Simulation summary

When Hf2Si (I4/mcm) (+3% uniaxial strain along [100]) is calculated with PET-OMat-S (machine-learned potential), the strain energy is 9.451 meV/atom and the stress along the uniaxial loading direction (positive for tension) is 5.524 GPa.

We ran LDA on the Fe-Au-Pd-Ni compound Fe2AuPdNi4 (P4/mmm, No. 123) and found that its wavenumber of the lowest-lying optical phonon at the Brillouin zone centre (negative if imaginary) is 113.2 1/cm.

We ran SevenNet-0+D3(BJ) (machine-learned potential) on TaMoReSe6 (Cm) (+1.5% shear strain between [001] and [010]) and found that its strain energy is 0.199 meV/atom and its shearing stress (τ) is 0.202 GPa.

We ran PBEsol on the Nb-Rh compound NbRh7 (Fm-3m, No. 225) and found that its enthalpy of formation is -0.2 eV per atom.